Computed values

Q: What does Boltzmann equation in the hybrid HSE06 give for Hf(CN₂)₂ in Pbcn?
A: The proportion of lattice thermal conductivity due to interband phonon tunnelling at 300 K (Boltzmann transport, HSE06) is 16.00 %, the κL,max/κL,min at 300 K (HSE06, BTE) is 1.64, the smallest principal value of the lattice thermal conductivity tensor at 300 K (HSE06) is 1.80 W m-1 K-1, the average phonon linewidth as a percentage of frequency at 300 K from a BTE calculation at the HSE06 level is 3.50 % and the HSE06-BTE ⟨κl⟩ at 300 K is 2.23 W m-1 K-1.

Q: What does Boltzmann equation in the hybrid HSE06 give for orthorhombic perovskite SrHfO₃ in Pnma?
A: The proportion of lattice thermal conductivity due to interband phonon tunnelling at 300 K (Boltzmann transport, HSE06) is 11.97 %, the κL,max/κL,min (HSE06, 300 K) is 1, the smallest principal value of the lattice thermal conductivity tensor at 300 K (HSE06) is 4.33 W m-1 K-1, the mean relative phonon linewidth at 300 K (HSE06) is 2.8 % and the HSE06-BTE ⟨κl⟩ at 300 K is 4.42 W m-1 K-1.
As measured, it has a thermal conductivity of 4.54 W/(m K) (orthorhombic perovskite, ceramic, 298 K, 91% dense, laser flash).

Q: What does Boltzmann equation in the hybrid HSE06 give for ZnAlON in Pna2₁?
A: The proportion of lattice thermal conductivity due to interband phonon tunnelling at 300 K (Boltzmann transport, HSE06) is 1.52 %, the κL,max/κL,min at 300 K (HSE06, BTE) is 1.31, the lattice contribution to the thermal conductivity at 300 K, minimized over direction (Boltzmann equation, HSE06 hybrid functional) is 15.03 W m-1 K-1, the average phonon linewidth as a percentage of frequency at 300 K from a BTE calculation at the HSE06 level is 1.32 %, the HSE06-BTE ⟨κl⟩ at 300 K is 16.84 W m-1 K-1 and the HSE06 mean lattice thermal conductivity κ_lat at 300 K including boundary scattering in 20 nm grains is 3.3 W m-1 K-1.

Task: estimate the Boltzmann equation in the hybrid HSE06 result for LiPtO(AsO₄) in P1̄.
Answer: proportion of lattice thermal conductivity due to interband phonon tunnelling at 300 K (Boltzmann transport, HSE06) 4.48 %, κL,max/κL,min (HSE06, 300 K) 1.6, smallest principal value of the lattice thermal conductivity tensor at 300 K (HSE06) 6.54 W m-1 K-1, mean relative phonon linewidth at 300 K (HSE06) 2.3 % and HSE06-BTE ⟨κl⟩ at 300 K 8.73 W m-1 K-1

Task: estimate the Boltzmann equation in the hybrid HSE06 result for Tl₂PbVO₄ in Pnma.
Answer: proportion of lattice thermal conductivity due to interband phonon tunnelling at 300 K (Boltzmann transport, HSE06) 24.76 % and average phonon linewidth as a percentage of frequency at 300 K from a BTE calculation at the HSE06 level 4.76 %

Task: estimate the Boltzmann equation in the hybrid HSE06 result for KYHf₃CN₄ in P6₃mc.
Answer: proportion of lattice thermal conductivity due to interband phonon tunnelling at 300 K (Boltzmann transport, HSE06) 1.24 %, κL,max/κL,min (HSE06, 300 K) 6.3, smallest principal value of the lattice thermal conductivity tensor at 300 K (HSE06) 3.38 W m-1 K-1, mean relative phonon linewidth at 300 K (HSE06) 0.9 % and HSE06-BTE ⟨κl⟩ at 300 K 15.37 W m-1 K-1